Computed values

| Formula | Space group | System | Theory | Remark | Result | experiment |
|---|---|---|---|---|---|---|
| rhombohedral ordered Zr<sub>0.5</sub>Ti<sub>0.5</sub>N | R-3m | - | RPA@r2SCAN | - | energy relative to the P-6m2 structure -98.11 meV/atom | - |
| rhombohedral Mg<sub>2</sub>Cu<sub>3</sub>S<sub>4</sub>Te | R3m | -1.5% [0001] uniaxial strain | PBEsol+DMFT | - | largest lasting moment of a d shell in the paramagnet 0.039 μB; largest instantaneous moment of a d shell 0.537 μB; mass enhancement of the quasiparticles 1.029 | - |
| tetragonal Cs<sub>2</sub>K<sub>2</sub>OAt<sub>2</sub> | I4/mmm | - | SG4 | doubtful | mean electronic relative permittivity 3.368; long-wavelength refractive index (mean over directions) 1.835 | - |
| tetragonal ordered Hg<sub>0.6</sub>Zn<sub>0.4</sub>Te | I-4m2 | -1.2% [001] uniaxial strain | DFT-PBEsol | - | volume 31.7 Å³ per atom | - |
| Ca4Po3Te | Pm-3m | +3.6% biaxial strain in the (001) plane | r2SCAN+D3(BJ)-ATM | without LO-TO splitting | top optical phonon 175 cm⁻¹ | - |
| tetragonal Zr<sub>4</sub>RuRh | P4/mmm | - | DFT-r2SCAN | - | volume 19.1 Å³ per atom | - |
| Cs3AgF4 | Immm | - | DFT-PBEsol | - | energy of formation -2.21 eV per atom | - |
| tetragonal TaMn<sub>2</sub>Ga | P4/mmm | - | r2SCAN+rVV10 | - | volume 13.5 Å³ per atom | - |
| orthorhombic CaYPtGa | Amm2 | - | r2SCAN-L | - | density of states within about 0.2 eV of the Fermi level 0.769 states/eV per atom; mean Fermi velocity 3.223 10⁵ m/s | - |
| rhombohedral Mg<sub>6</sub>CdO<sub>7</sub> | R-3m | - | DFT-r2SCAN | - | density 4.487 g/cm³; mean distance to the nearest neighbour 2.122 Å; lattice constant a 3.012 Å; lattice constant c 52.32 Å; mean distance from the Cd site to its 6 nearest neighbours 2.321 Å | - |
| monoclinic Zn<sub>6</sub>S<sub>5</sub>Te | Cm | +2% [010] uniaxial strain | r2SCAN+D4 | - | volume 20.9 Å³ per atom | - |
| tetragonal Nb<sub>2</sub>NiAl<sub>8</sub> | P4/mmm | - | DFT-r2SCAN | - | resistivity from phonons at 300 K (in the basal plane) 36.83 μΩ cm; resistivity from phonons at 300 K (along c) 43.89 μΩ cm; electron-phonon coupling constant λ 0.690; electrons' mean free path at 300 K 4.062 nm | - |
| o-hafnium oxide | Pca2<sub>1</sub> | under an applied pressure of 5 GPa | DFT-PBEsol | - | lowest optical phonon at the zone centre (negative if imaginary) 129.3 cm⁻¹; mean lattice thermal conductivity at 300 K 14.86 W/(m K); mean lattice thermal conductivity at 300 K with a single isotope of each element 14.92 W/(m K) | HfO2 (phase not stated) at ambient pressure: thermal conductivity 1.67 W/(m K) (311 K) |
| orthorhombic ordered Mg<sub>0.75</sub>Hg<sub>0.25</sub>O | Pmm2 | - | optB86b-vdW | doubtful: it includes the strain energy of another functional's geometry | energy of formation -2.14 eV per atom | - |
| monoclinic InGa<sub>2</sub>Al<sub>3</sub>As<sub>4</sub>Sb<sub>2</sub> | Cm | +3% [100] uniaxial strain, lateral dimensions fixed | HISS | - | calculated band gap 1.02 eV | - |
| rhombohedral In<sub>6</sub>GaSb<sub>2</sub>As<sub>5</sub> | R3m | - | PET-OMAD-S (machine-learned potential) | - | shear modulus (Hill average) 23.82 GPa; Young's modulus (Hill average) 61.66 GPa; elastic constant C11 86.20 GPa; elastic constant C12 33.46 GPa; elastic constant C13 28.91 GPa; elastic constant C33 94.67 GPa | - |
| rhombohedral MgHg<sub>2</sub>ZnTe<sub>4</sub> | R3m | - | DFT-r2SCAN | - | calculated band gap 0.34 eV | - |
| hexagonal TiOsP | P-62m | - | DFT-PBEsol | - | density of states within about 0.2 eV of the Fermi level 0.717 states/eV per atom | - |
| tetragonal SrAl<sub>4</sub> | I4/mmm | - | DFT-PBEsol | doubtful | density of states within about 0.2 eV of the Fermi level 0.404 states/eV per atom | - |
| orthorhombic CsRb<sub>2</sub>NaF<sub>4</sub> | Imm2 | - | PET-MAD-S 1.6 (machine-learned potential) | - | volume 21.5 Å³ per atom | - |
| tetragonal Ca<sub>2</sub>CrO<sub>4</sub> | I4/mmm | - | DFT-PBEsol | - | net moment 0.27 μB per atom | - |
| NbPd4 | I4/m | -1.5% biaxial strain in the (001) plane | PBEsol+DMFT | - | calculated band gap 0.00 eV | - |
| monoclinic Ta<sub>2</sub>Nb<sub>4</sub>Mo<sub>5</sub>W | Cm | - | DFT-HSE06 | - | calculated band gap 0.00 eV | - |
| tetragonal Lu<sub>2</sub>AuO<sub>2</sub> | I4/mmm | - | optB88-vdW | - | volume 16.8 Å³ per atom | - |